First-principles data

A surface Zn atom (bonded to 3 O, and to Cl of the adsorbate; 0.1 Å below the adsorbate-free surface's top heavy atom; one of 2 alike) beside intact adsorbed HfCl4 on bare wurtzite ZnO(10-10) (coverage 0.75 per nm²) was studied in HSE06 ΔSCF on r2SCAN+rVV10 geometries (remark: its lab check passed, but had no case like this), where its core-level Zn 2p3/2 binding-energy shift (relative to the substrate's own line) equals 1.04 eV.

Within r2SCAN+rVV10, Mn-for-Zn substitution at the (21-30) 180° domain wall of wurtzite-structure ZnO (IDB* model, kink interval 2½ cells, step mechanism: kink motion, charge: 0, wall area per defect: 89 Å²) is found to have a shortest bond of Mn (at its best place at the wall) of 2.01 Å, a Bader charge of Mn (at its best place at the wall) of 1.43 e, a magnetic moment of Mn (at its best place at the wall) of 4.46 μB, a shortest bond of Mn (in its preferred domain) of 2.03 Å, a Bader charge of Mn (in its preferred domain) of 1.43 e and a magnetic moment of Mn (in its preferred domain) of 4.46 μB.

The ligand transfer F* + SiCl(CH3)3 → Cl* + SiF(CH3)3, which hands Cl to a top Al atom (originally bonded to 2 O and 2 F) on amorphous Al<sub>2</sub>O<sub>3</sub> with 7.2 F/nm² (A = 1.11 nm² per surface cell) was studied in r2SCAN+rVV10 (remark: not checked against measurements; one patch of a glass that a learned potential made; the surface is metastable, as it has a lower form), where its energy of the most strongly bound state found (relative to the separated reactants) equals -1.38 eV and its reaction energy (from the most strongly bound state found to the separated products) equals 1.22 eV.

Bi at the Σ5 (310)[001] symmetric tilt grain boundary in bcc Mo (substituting on the most open Mo site, one solute atom per 0.78 nm²) was studied in DFT-r2SCAN (remark: this method missed its lab check), where its segregation energy from a substitutional site in bulk Mo (negative if bound) equals -1.28 eV.

The band of the O-H stretch of hydrogen-bonded OH bonded to Si (one mode per cell) at the reacting site after the step O-SiH2(NEt2)* + H2O → O-SiH2(OH)* + HNEt2 (earlier: SiH2(NEt2)2 binds at O-H and loses NEt2 as HNEt2) on amorphous InGaZnO4 with 6.9 OH per nm² (1.2 nm² cell) was studied in DFT-PBEsol (remark: such values missed their lab check in r2SCAN+rVV10; one small patch, and a learned potential made the glass; the product may have lower forms), where its harmonic wavenumber equals 2708 cm-1.

Within r2SCAN+rVV10, a vacant Al site at the (21-30)-oriented 180° domain wall in w-AlN (IDB* model, kink interval 2½ cells, step mechanism: kink motion, charge: -3, wall area per defect: 123 Å²) (remark: not checked against measurements; uncorrected for its images' field, which can attract the wall) is found to have a size of its energy difference between the two domains of 0.000 eV.

The reaction Ca* + 2 F* + SiH4(g) → Ca vacancy + CaHF(g) + SiH3F(g) at a top Ca atom (originally bonded to 7 F) on (111) surface of CaF<sub>2</sub> (A = 1.52 nm² per surface cell) was studied in HSE06-D3(BJ)//r2SCAN+rVV10 (remark: r2SCAN+rVV10 missed its lab check on which materials etch), where its overall reaction energy per atom removed equals 7.55 eV.

A Zn atom (bonded to 4 O; to 5 O without the defect; 2.70 Å from the defect) at interstitial H (charge -1; as a hydroxyl; nearest metals Zn at 2.3 Å, Zn at 2.7 Å, Zn at 2.7 Å, Ga at 2.8 Å and In at 2.8 Å) in amorphous In-Ga-Zn-O (In:Ga:Zn = 1:1:4) was studied in HSE06 on r2SCAN geometries (remark: such values missed their lab check; a learned potential made the glass; metals trap two of the electrons, and in HSE06 such forms are almost never as stable as charge +1; includes a lasting rearrangement of the glass), where its quadrupole coupling C_Q of ⁶⁷Zn equals 24.6 MHz.